Formula, Space group, System, Theory, Total magnetization of the cell [Bohr magnetons], Maximum atom-resolved spin moment [Bohr magnetons]
hexagonal WO3, P6/mmm, "Mn substituting for W, 16.7% Mn", DFT-PBEsol, 1, 0.965